Calculated properties

a-SiO₂ (4.1 OH/nm²), reaction [C4H7O2]* + MoO2Cl2 → Cl* + [C4H7O2]MoO2Cl at a full inhibitor layer of butanoic acid (bound by nPrCOOH + OH* → C4H7O2* + H2O; 3.4 per nm²), less one molecule per cell,, supercell area 1.45 nm², p_gas = 10 Pa / transition-state theory on optB88-vdW//r2SCAN+rVV10 (remark: not checked against measurements; from a constrained structure, not a true saddle; one patch of a glass that a learned potential made; the slab has a lower form; with estimated vibrations) / log10 of the rate constant of the reaction from the adsorbed state in s⁻¹ (400 °C): 1.6
amorphous InGaZnO4 of low density (5.24 g/cm³), Ga atom (bonded to 4 O at 1.82 to 1.85 Å), defect-free, quenched sample 5 / r²SCAN (remark: such values missed their lab check; a learned potential made the glass) / quadrupole coupling C_Q of ⁷¹Ga: -13.5 MHz / field-gradient asymmetry η: 0.29